Calculated properties

## oxidation of the Si-Si bond in the silicon cluster model SiH$_2$(SiH$_3$)-SiH$_3$ by aqueous H$_2$O$_2$/HF, 3 extra waters included explicitly, relative to the preassociated etchant at 1 M, single-step oxidation path
DLPNO-CCSD(T)/CBS//B3LYP-D4 plus ωB97M-V/SMD solvation results
remark: this method missed its lab check; the change with temperature is unreliable
log10(k$_{Eyring}$/s⁻¹) per bond at 80 °C with 1 mol/L pre-associated etchant: -7.1

## breaking of the Si-O bond in a cluster model of SiO$_2$, Si(OSiH$_3$)$_2$(OCH$_3$)-OSiH$_3$, by HF with H$_3$O⁺ participation in the aqueous phase, 3 more waters included explicitly, 1 mol dm⁻³ etchant with its components already associated, proceeds associatively
ωB97M-V/C-PCM//B3LYP-D4 results
remark: this method missed its lab check; the change with temperature is unreliable
log10(k$_{Eyring}$/s⁻¹) per bond at 80 °C with 1 mol/L pre-associated etchant: 2.1

## the aqueous cleavage of the Si-N bond of SiH2(NH2)-NHSiH3 (a cluster model of hydrogen-rich nitride or polysilazane) by OH⁻, 3 further explicit waters, etchant at 1 mol/L, associative path
ωB97M-V/C-PCM//B3LYP-D4 results
remark: this method missed its lab check; the change with temperature is unreliable; ωB97M-V's Si-N barriers are far below those from measured etch rates
base-10 logarithm of the per-bond Eyring rate in s⁻¹ at 80 °C and an etchant concentration of 1 mol L⁻¹: 4.2

## aqueous oxidation of the Si-Si bond of SiH(GeH3)2-SiH3 (a cluster model of SiGe) by peracetic acid, +3 explicit H2O, 1 M etchant, 1-step oxidation
PBE0-D3(BJ)/SMD//B3LYP-D4 results
remark: this method missed its lab check; the change with temperature is unreliable
base-10 logarithm of the per-bond Eyring rate in s⁻¹ at 80 °C and an etchant concentration of 1 mol L⁻¹: -3.8

## aqueous Si-O bond breaking by two HF etchant molecules in the Si(CH$_3$)(OH)$_2$-OSiH$_3$ cluster model of low-k carbon-doped oxide, 3 more waters included explicitly, 1 mol dm⁻³ etchant with its components already associated, proceeds associatively
PBE0-D3(BJ)/SMD//B3LYP-D4 results
remark: this method missed its lab check; the change with temperature is unreliable
log10(k$_{Eyring}$/s⁻¹) per bond at 80 °C with 1 mol/L pre-associated etchant: 0.7

## the aqueous cleavage of the Si-N bond of Si(NHSiH3)2F-NHSiH3 (a cluster model of silicon nitride) by water, 3 further explicit waters, in pure water, associative path
PBE0-D3(BJ)/SMD//B3LYP-D4 results
remark: this method missed its lab check; the change with temperature is unreliable; ωB97M-V's Si-N barriers are far below those from measured etch rates
common logarithm of the transition-state theory (TST) rate per bond per second in pure water at 80 °C: 1.8
common logarithm of the transition-state theory (TST) rate per bond per second in pure water at 160 °C: 2.0

## aqueous cleavage of the Si-Cl bond of Si(OSiH3)(OH)2-Cl (a cluster model of SiO2 with leftover Cl) by F⁻, with 3 extra explicit water molecules and 1 M etchant, via an associative route
r²SCAN-D4/SMD//B3LYP-D4 results
remark: this method missed its lab check; the change with temperature is unreliable
base-10 logarithm of the per-bond Eyring rate in s⁻¹ at 80 °C and an etchant concentration of 1 mol L⁻¹: 8.3

## the aqueous oxidation of the Ge-Si bond of Ge(SiH3)(OH)2-SiH3 (a cluster model of SiGe) by peracetic acid, 3 further explicit waters, etchant at 1 mol/L, multistep oxidation
PBE0-D3(BJ)/SMD//B3LYP-D4 results
remark: this method missed its lab check; the change with temperature is unreliable; ωB97M-V's barriers for Ge and SiGe are far above those from measured etch rates
base-10 logarithm of the per-bond Eyring rate in s⁻¹ at 80 °C and an etchant concentration of 1 mol L⁻¹: 0.3